| crystal | symmetry | case | method | remark | result |
|---|---|---|---|---|---|
| amorphous InGaZnO4 | - | one N2 molecule, at one cell's lowest site, centred 2.47 Å from the nearest atom of the undisturbed glass, closest contact N to Zn 2.47 Å | r²SCAN+rVV10 | not checked against measurements; a learned potential made the glass | solution energy E_sol (gas-phase reference, negative = bound) 0.39 eV; ΔZPE of dissolution 0.06 eV |
| titanium disilicide | Fddd | I bound to the Ti vacancy, 4 Ti and 10 Si around I, one Si hop giving V_Si + Si_Ti, vacancy E_f included, I uptake from HI with H2 evolution, removed Ti relative to its elemental phase | PBEsol on rescaled r²SCAN geometries | not checked against measurements | E_sol (no ZPE) 5.90 eV; E_sol incl. r2SCAN ZPE 5.92 eV |
| niobium metal | Im-3m | Mn on a lattice site | DFT (r2SCAN) | not checked against measurements | E_sol(Mn) vs. bulk Mn 0.13 eV |
| As2Se3 with an amorphous structure | - | one Ar atom, site of lowest insertion energy in one supercell, nearest atom of the unperturbed glass 3.25 Å from its center, tightest contact Ar–Se 3.57 Å | PBE0-D3(BJ) on r²SCAN+rVV10 geometries | not checked against measurements; a learned potential made the glass | solution energy E_sol (gas-phase reference, negative = bound) -0.17 eV |
| TiSi | Pnma | interstitial Ta | RPBE on r²SCAN geometries | not checked against measurements; it pushes an atom of Ti off its site | E_sol(Ta) vs. bulk Ta 5.24 eV |
| titanium monocarbide | Fm-3m | Sb dopant on a C site, chemical-potential range limited by precipitation of the pure elements or by vacancies forming spontaneously, without other compounds as competing phases | DFT (r2SCAN) | not checked against measurements | defect formation energy of dissolved Sb, Ti-rich chemical potentials, bulk Sb reference 5.90 eV; defect formation energy of dissolved Sb, C-rich chemical potentials, bulk Sb reference 6.70 eV |
| tantalum disilicide | P6_222 | La dopant on a Si site, chemical-potential range limited by precipitation of the pure elements or by vacancies forming spontaneously, without other compounds as competing phases | DFT (r2SCAN) | not checked against measurements | defect formation energy of dissolved La, Ta-rich chemical potentials, bulk La reference 4.57 eV; defect formation energy of dissolved La, Si-rich chemical potentials, bulk La reference 5.26 eV |
| niobium trialuminide | I4/mmm | interstitial B, lowest-energy site, B coordinated by 4 Al and 2 Nb, B from B2H6 with H2 as by-product | DFT (r2SCAN) | not checked against measurements | E_sol (no ZPE) 1.79 eV; dissolution energy including zero-point vibrational energy 1.47 eV |
| Nb2N | P-31m | Ge on Nb's site | PBEsol on r²SCAN geometries | not checked against measurements | defect formation energy of dissolved Ge, chemical potentials fixed by bulk Ge and bulk Nb 2.86 eV |
| AlIr | Pm-3m | I bound to the Al vacancy, I neighboring 8 Ir and 6 Al, vacancy creation included, reference states: I2(g) for added I, elemental aluminum for removed Al | DFT (r2SCAN) | not checked against measurements; the real crystal is probably full of vacancies, unlike this ideal one | E_sol (no ZPE) 8.71 eV; dissolution energy including zero-point vibrational energy 8.73 eV |
| AlSc | Pm-3m | Pd dopant on a Sc site | RPBE on r²SCAN geometries | not checked against measurements; may not be converged with the cell's size | defect formation energy of dissolved Pd, chemical potentials fixed by bulk Pd and bulk Sc -0.57 eV |
| WSi2 | I4/mmm | Hf on W's site | RPBE on r²SCAN geometries | not checked against measurements; may not be converged with the cell's size | defect formation energy of dissolved Hf, chemical potentials fixed by bulk Hf and bulk W 0.39 eV |
| zirconium mononitride | Fm-3m | Ar bound to the N vacancy, Ar adjacent to 6 Zr and 12 N, E_f(vacancy) included, reference states: Ar gas for the solute, pure N for the removed atom | RPBE on rescaled r²SCAN geometries | not checked against measurements | E_sol (no ZPE) 11.09 eV; E_sol incl. r2SCAN ZPE 11.13 eV |
| additional Ti atom in F-doped silica glass (SiOF) with 7% F | - | charge +1, Fermi level at the gap centre, ⟨lowest-energy site⟩ averaged over the simulation cells | r²SCAN+rVV10 on r²SCAN geometries | not checked against measurements; the glass is a bond-switching model | solution energy with bulk titanium as the reference state 1.09 eV; incorporation energy relative to an isolated Ti atom -3.78 eV |
| single interstitial Zr atom in a-Ru80P20 | - | relaxed from the largest voids, site-averaged | PBEsol on r²SCAN geometries | not checked against measurements; a learned potential made the glass | solution energy with bulk zirconium as the reference state -1.03 eV |
| MoN | Pnma | Pt on Mo's site | RPBE on r²SCAN geometries | not checked against measurements; the perfect host can distort, which makes this less sure | defect formation energy of dissolved Pt, chemical potentials fixed by bulk Pt and bulk Mo 3.70 eV |
| single interstitial Nb atom in a-Ta39Al14N47 | - | relaxed from the largest voids, site-averaged | DFT (r2SCAN) | not checked against measurements; a learned potential made the glass | solution energy with bulk niobium as the reference state 1.10 eV |
| MgSiO3 with an amorphous structure | - | one triplet O2 molecule, site of lowest insertion energy in one supercell, nearest atom of the unperturbed glass 2.6 Å from its center, tightest contact O–Mg 2.31 Å | r²SCAN on r²SCAN+rVV10 geometries | not checked against measurements; a learned potential made the glass; bonds of the glass change; the search can miss sites where the gas takes an electron or reacts | solution energy E_sol (gas-phase reference, negative = bound) 0.29 eV |
| amorphous Ta3N5 | - | one He atom, at one cell's lowest site, centred 2.39 Å from the nearest atom of the undisturbed glass, closest contact He to N 2.46 Å | r²SCAN on r²SCAN+rVV10 geometries | not checked against measurements; a learned potential made the glass; bonds of the glass change; counted from a lower form of the glass | solution energy E_sol (gas-phase reference, negative = bound) 0.37 eV |
| platinum dialuminide | Fm-3m | interstitial F, most stable site, F next to 2 Al, host Pt displaced off the lattice sites, F taken from HF with release of H2 | r²SCAN+rVV10 on rescaled r²SCAN geometries | not checked against measurements; the lowest interstitial has a host atom off its site, which may take a high barrier to reach; in the undisturbed crystal it would dissolve less, bind to vacancies more strongly and perhaps move faster | E_sol (no ZPE) 0.36 eV; E_sol incl. r2SCAN ZPE 0.30 eV |
| Fe interstitial in carbon-doped oxide (SiCOH) with CH3:Si = 2:3 | - | charge state q = 0, lowest-energy site per supercell, averaged over supercells | PBEsol on r²SCAN geometries | not checked against measurements; the glass is a bond-switching model | solution energy with bulk iron as the reference state 4.28 eV; incorporation energy relative to an isolated Fe atom -1.38 eV |
| single interstitial V atom in a-W2C | - | relaxed from the largest voids, site-averaged | DFT (r2SCAN) | not checked against measurements; a learned potential made the glass; the glass settled further at some sites | solution energy with bulk vanadium as the reference state -0.49 eV |
| additional W atom in F-doped silica glass (SiOF) with 7% F | - | charge state q = 0, lowest-energy site per supercell, averaged over supercells | DD-PBE0 on r²SCAN geometries | not checked against measurements; the glass is a bond-switching model | incorporation energy relative to an isolated W atom -0.89 eV |
| single interstitial Ge atom in a-Ru50Zr50 | - | relaxed from the largest voids, site-averaged | DFT (r2SCAN) | not checked against measurements; a learned potential made the glass | solution energy with bulk germanium as the reference state -1.10 eV; insertion energy at the transition state of the easiest hop, with respect to bulk Ge 0.08 eV |
| nickel disilicide | Fm-3m | Ag dopant on a Si site, chemical-potential range limited by precipitation of the pure elements or by vacancies forming spontaneously, without other compounds as competing phases | PBEsol on r²SCAN geometries | not checked against measurements | defect formation energy of dissolved Ag, Ni-rich chemical potentials, bulk Ag reference -0.28 eV; defect formation energy of dissolved Ag, Si-rich chemical potentials, bulk Ag reference 0.40 eV |
| amorphous SiO2 of low density | - | one NO molecule, at one cell's lowest site, centred 3.28 Å from the nearest atom of the undisturbed glass, closest contact N to O 3.12 Å | r²SCAN+rVV10 | not checked against measurements; the glass is a bond-switching model; the search can miss sites where the gas takes an electron or reacts | solution energy E_sol (gas-phase reference, negative = bound) -0.28 eV; ΔZPE of dissolution 0.02 eV |
| titanium diboride | P6/mmm | Cr dopant on a Ti site, chemical-potential range limited by precipitation of the pure elements or by vacancies forming spontaneously, without other compounds as competing phases | optB86b-vdW on r²SCAN geometries | not checked against measurements; may not be converged with the cell's size | defect formation energy of dissolved Cr, Ti-rich chemical potentials, bulk Cr reference 2.59 eV; defect formation energy of dissolved Cr, B-rich chemical potentials, bulk Cr reference -0.70 eV |
| niobium diboride | P6/mmm | interstitial In | PBEsol on r²SCAN geometries | not checked against measurements; it pushes an atom of B off its site | E_sol(In) vs. bulk In 12.22 eV |
| zirconium monocarbide | Fm-3m | interstitial Rh | PBEsol on r²SCAN geometries | not checked against measurements; it pushes an atom of C off its site | E_sol(Rh) vs. bulk Rh 6.25 eV |
| tantalum heminitride | P-31m | Fe dopant on a N site, lowest of the nonequivalent sites, elemental-reference or zero-vacancy-energy bounds for the rich limits, equilibrium with other compounds disregarded | RPBE on r²SCAN geometries | not checked against measurements | defect formation energy of dissolved Fe, Ta-rich chemical potentials, bulk Fe reference 3.09 eV; defect formation energy of dissolved Fe, N-rich chemical potentials, bulk Fe reference 5.45 eV |
| molybdenum monophosphide | P-6m2 | Os dopant on a P site, chemical-potential range limited by precipitation of the pure elements or by vacancies forming spontaneously, without other compounds as competing phases | PBEsol on r²SCAN geometries | not checked against measurements | defect formation energy of dissolved Os, Mo-rich chemical potentials, bulk Os reference 3.75 eV; defect formation energy of dissolved Os, P-rich chemical potentials, bulk Os reference 5.28 eV |
| AlMo3 | Pm-3n | Zn dopant on an Al site, chemical-potential range limited by precipitation of the pure elements or by vacancies forming spontaneously, without other compounds as competing phases | RPBE on r²SCAN geometries | not checked against measurements | defect formation energy of dissolved Zn, Mo-rich chemical potentials, bulk Zn reference 0.06 eV; defect formation energy of dissolved Zn, Al-rich chemical potentials, bulk Zn reference 0.98 eV |